Simulation summary

crystal; space group; theory; effective mass of electrons [m_0]
Ga2Te2S; Cc; r²SCAN+rVV10; 0.32
Cr2HgO14P4; P-1; r²SCAN+U; 1.50
Mg6Bi3Sb; Cmc21; r²SCAN+rVV10; 0.25
CuF6RhTl2; Fm-3m; r2SCAN; 0.84
BiHfO6Ta; P-31c; r2SCAN; 0.82
Cs3PuS8Tm3; R-3m; r²SCAN+rVV10; 9.60
C22H30NiS4; P-1; r²SCAN+rVV10; 5.70
gadolinium ruthenate; Fd-3m; r2SCAN; 1.30
Mg2O3Zn; P-3m1; r2SCAN; 0.35
GaO8V3Zn2; R-3; r²SCAN+U; 20.00
ordered FrI0.75Cl0.25; Cmmm; r²SCAN+rVV10; 0.33
MgMnO12V4; C2; r²SCAN+U; 7.30
Nb2S4Sr; Pbcm; r2SCAN; 0.77
ordered CsYSe0.5S1.5; P3m1; r²SCAN+rVV10; 0.51
BaV2O4(SeO3)2·H2O; P21/c; r2SCAN; 1.80
AlCuO8S2; C2/m; r2SCAN; 0.66